r2SCAN+rVV10 with HSE06 band edges predicts that Pca21 ZrO2(100) on I222 Ag2BaSnSe4(001) has a valence-band edge of the film above that of the substrate of -3.40 eV and a conduction-band edge of the film above that of the substrate of 1.23 eV.
r2SCAN+rVV10 with HSE06 band edges gives a rhombohedral NaHoS2(0001)/B1 NaH(100) junction (remark: 4f levels left out) a valence-band edge of the film above that of the substrate of -0.287 eV and a conduction-band edge of the film above that of the substrate of -2.07 eV.
r2SCAN+rVV10 with HSE06 band edges predicts that a rhombohedral RbDyS2(10-14)/monoclinic La2SiO5(010) junction (remark: 4f levels left out) has a valence-band edge of the film above that of the substrate of 1.88 eV and a conduction-band edge of the film above that of the substrate of -1.23 eV.
r2SCAN+rVV10 with HSE06 band edges gives a hexagonal MgTe(11-20)/tetragonal Ba2ZnN2(110) junction a valence-band edge of the film above that of the substrate of 0.0806 eV and a conduction-band edge of the film above that of the substrate of 2.01 eV.
r2SCAN+rVV10 with HSE06 band edges gives a rhombohedral Sb2Te3(0001)/hexagonal ZnS(0001)A [4H polytype] junction a valence-band edge of the film above that of the substrate of 1.96 eV and a conduction-band edge of the film above that of the substrate of -1.27 eV.
r2SCAN+rVV10 with HSE06 band edges gives P63/mmc WS2(0001) on Cm ScAl3N4(010) [wurtzite (11-20)] a valence-band edge of the film above that of the substrate of 0.686 eV and a conduction-band edge of the film above that of the substrate of -2.85 eV.
r2SCAN+rVV10 with HSE06 band edges predicts that P63/mmc CuAlO2(10-10) on Pm-3m SrTiO3(100) has a valence-band edge of the film above that of the substrate of 1.42 eV and a conduction-band edge of the film above that of the substrate of 1.59 eV.
r2SCAN+rVV10 with HSE06 band edges gives a tetragonal SrO2(001)/cubic Si(100) junction a valence-band edge of the film above that of the substrate of -1.56 eV and a conduction-band edge of the film above that of the substrate of 2.03 eV.
r2SCAN+rVV10 with HSE06 band edges gives an orthorhombic LaYO3(100)/tetragonal ZnSnAs2(110) junction a valence-band edge of the film above that of the substrate of -2.45 eV and a conduction-band edge of the film above that of the substrate of 3.26 eV.
r2SCAN+rVV10 with HSE06 band edges gives a tetragonal Cu2ZnGeS4(001)/layered perovskite Ca3Ti2O7(100) junction a valence-band edge of the film above that of the substrate of 1.59 eV and a conduction-band edge of the film above that of the substrate of -0.779 eV.
r2SCAN+rVV10 with HSE06 band edges predicts that a tetragonal TeO2(110)/rhombohedral RbHoO2(10-14) junction (remark: 4f levels left out) has a valence-band edge of the film above that of the substrate of -0.443 eV and a conduction-band edge of the film above that of the substrate of -1.38 eV.
r2SCAN+rVV10 with HSE06 band edges predicts that an orthorhombic ZrGeTe4(010)/α-CaF2(110) junction has a valence-band edge of the film above that of the substrate of 4.44 eV and a conduction-band edge of the film above that of the substrate of -4.42 eV.